Calculated properties

[HSE06 hybrid DFT] 6H-SiC in P63mc, Se substituting for Si (site 3 of 3), 1 in 24: energy of substitution = 6.68 eV
[HSE06 hybrid DFT] LaAuS2 in C2/m, no. 12: calculated largest E_g near the Fermi energy = 2.524 eV, calculated electronic gap between occupied and empty levels = 2.524 eV
[HSE06 hybrid DFT] awaruite (Ni3Fe), Ta replacing Ni, 1 in every 24 substituted (remark: doubtful: it includes the strain energy of another functional's geometry): energy of substitution = 1.51 eV
[DFT (PBEsol)] Cs2NaFeCl6 in I4/mmm, S substituting for Cl, 1 in 18: energy of substitution = 2.00 eV
[PET-MAD-S 1.6 (machine-learned potential)] ordered Tl2Cd0.5Hg0.5Se2 in P2/m, no. 10: formation energy per atom = -0.40 eV per atom
[OFR2] TaNb2Si6 in C222, no. 21: electronic density of states near the Fermi level (within about 0.4 eV) = 0.303 states/eV per atom
[vdW-DF-C09] ZrTi2Al5 in I4/mmm, no. 139, Sn replacing Al (next to 8 Al and 4 Zr), 1 in every 25 substituted: electronic density of states near the Fermi level (within about 0.4 eV) = 0.529 states/eV per atom
[GAM] Sc4PdGa3 in Pmm2, neutral Ga vacancy (site 1 of 3), 32-atom cell, from the pure elements (remark: doubtful: it includes the strain energy of another functional's geometry): energy of formation = 1.87 eV
[r2SCAN meta-GGA] CoCu3Al4 in P4/mmm, (110) surface, 8.2 Å film: E_surf = 1.35 J/m^2
[PET-OMat-S (machine-learned potential)] Ti2WNi in Fm-3m, no. 225, neutral Ti-on-Ni antisite defect, 32-atom host supercell, chemical potentials taken from the elemental phases: energy of formation = 0.69 eV
[MS0] Ca2MgAsSb in Cmc21, (100) surface, 4.4 Å film (remark: doubtful: it includes the strain energy of another functional's geometry): E_surf = 0.71 J/m^2
[r²SCAN+D3(BJ)] VTaO4 in I-4m2, no. 119, neutral vanadium vacancy defect, 30-atom host supercell, chemical potentials taken from the elemental phases (remark: doubtful: it includes the strain energy of another functional's geometry): energy of formation = 3.40 eV
[HSE06 hybrid DFT] ordered Hg0.4Zn0.6Te (010) surface in Cm, no. 8, film 4.4 angstroms in thickness: mean nearest-neighbour distance = 2.621 Å, extent of the slab's atomic coordinates along the surface normal = 2.978 Å, minimum distance between any two atoms = 2.579 Å
[r2SCAN meta-GGA] RbKSrCr2O8 in R3m, no. 160: volume = 15.5 Å^3/atom
[DFT (PBEsol)] MgIn8 in I4/mmm, no. 139 (remark: without LO-TO splitting): highest-frequency Γ mode without LO–TO splitting = 156 1/cm
[r²SCAN+SOC] Y2Pt2In3 (100) surface in C2/m, no. 12, film 9.5 angstroms in thickness: work function φ = 3.76 eV
[r²SCAN+SOC] IrCu (100) surface in C2/m, no. 12, film 10.7 angstroms in thickness (remark: doubtful: it includes the strain energy of another functional's geometry): E_surf = 1.92 J/m^2
[DFT (PBEsol)] Sc2Cu5NiGe in Cm, no. 8: electronic density of states near the Fermi level (within about 0.4 eV) = 0.492 states/eV per atom, mixing enthalpy with respect to C2/m Sc2Ni6Ge and C2/m Sc2Cu6Ge = -12.22 meV atom⁻¹
[r2SCAN meta-GGA] Sr2AuAg3Al4 in C222, no. 21, In replacing Al (site 2 of 3), 1 in every 12 substituted: energy of substitution = -0.16 eV
[mBEEF] Sc2AgAl2 in P4/mbm, no. 127, neutral Ag-on-Sc antisite defect, 30-atom host supercell, chemical potentials taken from the elemental phases (remark: doubtful: it includes the strain energy of another functional's geometry): energy of formation = 1.22 eV
[DFT (PBEsol)] HfNb4N5 in I4/m, no. 87 (remark: without LO-TO splitting): highest-frequency Γ mode without LO–TO splitting = 657 1/cm
[r²SCAN+rVV10] Ti2CrZn (110) surface in P4/mmm, no. 123, film 8.7 angstroms in thickness: E_surf = 2.54 J/m^2
[r²SCAN+SOC] Zr2RuZn in P4/mmm: electronic density of states near the Fermi level (within about 0.4 eV) = 0.492 states/eV per atom
[HISS] ordered Mg0.75Zn0.25O (100) surface in Imm2, no. 44, film 8.7 angstroms in thickness: calculated min. direct gap = 4.697 eV
[DFT (PBEsol)] Sr2La6LiMg3 in I4mm, no. 107: volume = 33.9 Å^3/atom
[r²SCAN+SOC] YSc3Cu4 in P4/mmm, neutral Y-on-Sc antisite (site 1 of 3), 32-atom cell: electronic density of states near the Fermi level (within about 0.4 eV) = 0.673 states/eV per atom
[DFT (PBEsol)] Co3N in P6322, Zn substituting for Co, 1 in 18: unit cell dimension a = 4.487 Å, c = 4.277 Å, mean dopant–neighbour distance over the 2 closest atoms = 2.142 Å, relative variation of the volume per atom = 1.396 %
[EAM (force field)] ZrCoPt2 in I4/mmm, no. 139: K_0 = 180 GPa
[MACE-MPA-0 (machine-learned potential)] MgLa2Zn4Si3 in P-4m2, no. 115: formation energy per atom = -0.42 eV per atom
[SOGGA] PtPd8As2 in P-1, no. 2, neutral Pd vacancy defect (next to 3 As, 8 Pd and 2 Pt), 33 atoms/cell: electronic density of states near the Fermi level (within about 0.4 eV) = 0.718 states/eV per atom
[DFT (PBEsol)] AgCu6 in Immm, no. 71: electronic density of states near the Fermi level (within about 0.2 eV) = 0.278 states/eV per atom, isotropic shear modulus μ (Hill approximation) = 48.06 GPa, polycrystalline Young's modulus (Hill) = 130.8 GPa, Poisson's ratio (Voigt–Reuss–Hill average) = 0.361, polycrystalline longitudinal sound velocity = 4.807 km/s, shear sound speed (polycrystalline) = 2.242 km/s
[r²SCAN+SOC] LaZn3Si in Fmm2, no. 42: electronic density of states near the Fermi level (within about 0.4 eV) = 0.265 states/eV per atom